- tetragonal AgZn2AlS4 (space group I-42m): WC theoretical band gap 1.79 eV
- monoclinic V10Mn (space group C2/m), (100) surface plane, 20.6 Å thick: hybrid DFT (HSE06) theoretical band gap 0.00 eV
- InGaNAs (space group Cm), (010) surface, 7.4 Å film: hybrid DFT (HSE06) theoretical band gap 0.56 eV
- orthorhombic WPt5 (space group Cmmm), (010) surface plane, 11.7 Å thick: hybrid DFT (HSE06) theoretical band gap 0.00 eV